Simulation summary

Formula & Space group & Functional & Remark & Result \\
\hline
Ca4BiAsO & I4mm & r2SCAN meta-GGA & - & energy above the ground-state hull 2 meV atom⁻¹; energy of cohesion 4.17 eV per atom; density ρ 4.39 g/cm³; formation energy with SOC -1.829 eV per atom \\
Zr6IrSn & Pm-3 & r2SCAN meta-GGA & - & Re ε$_{r}$ at 633 nm wavelength -15; optical dielectric constant (imaginary part, 633 nm) 30 \\
Nb$_{2}$VW$_{3}$Mo$_{6}$ & Immm, #71 & r2SCAN meta-GGA & - & ε$_{2}$ at 0.5 eV excluding the intraband (Drude) term 48; ε$_{2}$ at 0.75 eV excluding the intraband (Drude) term 32; ε$_{2}$ at 1 eV excluding the intraband (Drude) term 36; ε$_{2}$ at 1.25 eV excluding the intraband (Drude) term 37; ε$_{2}$ at 1.5 eV excluding the intraband (Drude) term 33; ε$_{2}$ at 2 eV excluding the intraband (Drude) term 27 \\
HfMoAl & Imma, #74 & r2SCAN meta-GGA & metallic, and in good metals electrons carry most of the heat & ratio of bulk modulus to shear modulus 1.95; v$_{l}$ 5.37 km/s; shear wave velocity 2.96 km/s; v$_{m}$ 3.30 km/s; Debye temperature 378 K; κ$_{min}$ 0.93 W m⁻¹ K⁻¹ \\